DFT results

compound  symmetry  case  method  remark  result
Si(100)-(2×1), with one OH and one H on each dimer, and every OH on the same side of the row  -  N atom (in C6H18N3Sn; bonded to 2 C and Sn; one of 3 alike) of the adsorbed product of the step O-H* + Sn(NMe2)4 → O-Sn(NMe2)3* + HNMe2, coverage 0.85 per nm²  HSE06 ΔSCF on r2SCAN+rVV10 geometries  not checked against measurements; the surface is metastable, as it has a lower form; the product may have lower forms  N 1s core-level shift (CLS) referenced to N with 2 C and one Sn as bonded neighbors in the isolated Sn(NMe2)4 molecule -0.13 eV
amorphous In-Ga-Zn-O (In:Ga:Zn = 10:1:1)  -  O atom (of a hydroxyl; neighbours Zn at 1.93 Å (which has 5 O), In at 2.08 Å (6 O); H at 0.996 Å; 1.0 Å from the defect) at interstitial H (charge +1; as a hydroxyl; nearest metals In at 2.6 Å, In at 2.6 Å, Zn at 2.7 Å, In at 2.8 Å and In at 3.3 Å)  r2SCAN with half a core hole  such values missed their lab check; a learned potential made the glass  chemical shift of the O K absorption edge onset vs. the same atom with the defect absent 2.28 eV; O K-edge NEXAFS centroid shift referenced to the same atom without the defect 2.05 eV
F-43m phase of SiGe with S-for-Ge substitution at 6.25% of the Ge positions (doping level 1.5×10²¹ cm⁻³)  -  chemically ordered alloy, periodic neutral impurities, r2SCAN lattice of the undoped host, spin-orbit coupling neglected  r2SCAN  not checked against measurements; its carriers are neither clearly free nor bound  host-core-aligned shift of the valence band maximum (VBM) with doping -0.196 eV; remaining spectral weight at the top of the valence band 91 %; S character at the top of the valence band 2.9 %
zincblende zinc(II) sulfide  No. 216  Ir atom occupying a Zn lattice site  DD-RSH-CAM  -  closest iridium–sulfur distance, charge state -1 2.31 Å; Δr(Ir) from the lattice site, q = -1 0.39 Å; closest iridium–sulfur distance, charge state -2 2.29 Å; Δr(Ir) from the lattice site, q = -2 0.57 Å